| Compound | System | Theory | Remark | Result |
|---|---|---|---|---|
| unpassivated, adsorbate-free Ge(001) surface, 2×1 | reaction N (adatom) + Ge (top layer) → N (top layer) + Ge (adatom) (an adatom's exchange into the top layer), surface cell area 2.56 nm² | r²SCAN+rVV10 | not checked against measurements | ΔE_rxn 0.06 eV |
| gas-phase ion-pair formation e⁻ + GeMe2F2 → GeMe2F⁺ + F⁻ + e⁻ | - | PBE0-D3(BJ)//ωB97X-D3(BJ) | not checked against measurements | reaction threshold energy from thermochemistry at 0 K 9.36 eV |
| InGaZnO4 with an amorphous structure | one He atom, in the ring of 2 Ga, 2 Zn and 4 O forming one cell's limiting constriction, whose centre lies 1.26 Å from the nearest atom of the undistorted network, shortest contact 2.07 Å for He···O | r²SCAN+rVV10 | a learned potential made the glass; bonds of the glass change; the energy may include a settling of the glass | hop distance over the barrier 3.3 Å; maximum net displacement of a glass atom in the jump over the barrier 0.2 Å; migration energy Em for that individual jump from its shallower side, computed with coarser settings 0.34 eV; barrier height of that single hop above the lower of its two minima, at coarser numerical settings 1.09 eV |
| a-Si3N4 slab terminated by NH2 (4.3 nm⁻²) and NH (4.3 nm⁻²) | reaction WF6 → WF5* + F* at a full inhibitor layer of acetic acid (bound by AcOH + NH2* → C2H3O2* + NH3; 4.3 per nm²), 1.16 nm² supercell, gas pressure 10 Pa | transition-state theory on rev-vdW-DF2//r²SCAN+rVV10 | not checked against measurements; its edge-sharing tetrahedra may be unusually reactive; one patch of a glass that a learned potential made; the product can fall back, so it assumes a further step that takes 1 s; the slab has a lower form; with estimated vibrations | log10 of the net rate per site in s⁻¹ at 250 °C, ignoring competing reactions -7.4; log10 of the net rate per site in s⁻¹ at 400 °C, ignoring competing reactions -8.5; log10 of the net rate per site in s⁻¹ at 550 °C, ignoring competing reactions -9.2 |
| gaseous Ru(CO)4(PMe3)⁺ | doublet, cation of: tetracarbonyl(trimethylphosphine)ruthenium | ωB97X-D3(BJ) | - | largest carbon–ruthenium–phosphorus bond angle 171 deg |
| V_O near the interface of orthorhombic Hf0.5Zr0.5O2 with its (100) face on amorphous SiO2 | 0.3 Å into the orthorhombic Hf0.5Zr0.5O2 from interface 1, total charge +2, reaction: H in the O vacancy + H on a nearby anion → the vacancy + H2 | HISS | one path at one site in one model; an end point may not be fully relaxed; more than one step, with one saddle converged; not checked against measurements | Ea,fwd 0.25 eV |
| corundum (alumina) | Co substituting for Al, defect density 1e20 cm-3, -1 charge state, 3 unpaired spins, electron-phonon scattering not included | r²SCAN + T-matrix and Boltzmann transport | this method missed its lab check on dopants that give free carriers; leaves out scattering by the defect's spin or reorientation | average defect scattering rate of 2 THz phonons from mass contrast alone 0.11 ns⁻¹; average defect scattering rate of 3 THz phonons from mass contrast alone 0.69 ns⁻¹; average defect scattering rate of 4 THz phonons from mass contrast alone 3.1 ns⁻¹; average defect scattering rate of 6 THz phonons from mass contrast alone 54 ns⁻¹; average defect scattering rate of 8 THz phonons from mass contrast alone 78 ns⁻¹; average defect scattering rate of 12 THz phonons from mass contrast alone 35 ns⁻¹ |
| CuAl2(001) (θ phase, Al termination) with Si on one top-plane Al site | - | RPBE on rescaled rev-vdW-DF2 geometries | the same calculation in rev-vdW-DF2 missed its lab check on pure metals | reaction energy ΔE for host + Si(s) → Si-substituted host + Al(s) 0.23 eV; segregation energy E_seg with respect to the same type of site at a depth of 4.7 Å (negative if this site is favoured) -0.30 eV |